DFT results

With DFT (r2SCAN), we obtain for Cd2ZnS3 (cadmium zinc sulfide) in Cc a mean atomic volume of 23.3 A^3/atom.
Calculations on the point defect Ti(Ta) in Ta-Co compound Ta2Co in I4/mcm (1 in 16) with hybrid DFT (HSE06) yield a ΔE_sub of 0.11 eV.
Calculations on Zr4PtSi (zirconium platinum silicide) in P4/mcc with DFT (r2SCAN) yield a mean atomic volume of 19.9 A^3/atom.
With DFT (PBEsol), we obtain for the point defect Ga(Pd) (11-fold site) in Pd2Si (palladium silicide) in P31m (1 in 18) an a-axis length of 6.566 angstrom, a c of 3.350 angstrom, an average of the 11 shortest interatomic distances from the doping site of 2.730 angstrom and a lattice volume change on a per-atom basis of 0.433 %.